Computed values

Formula, Space group, Theory, Mean atomic volume [Å3/atom]
Sc3RhGaAl2SnGe, Imm2, r2SCAN, 18.3